Q: What does r2SCAN+U give for SrCoRhO$_6$ (P1, #1)?
A: The Neel temperature is 63 K, the mean field temperature is 103 K, the Curie Weiss temperature is -84 K, the magnon bandwidth is 39 meV, the fastest magnon speed is 9.6 km/s and the slowest magnon speed is 3.9 km/s.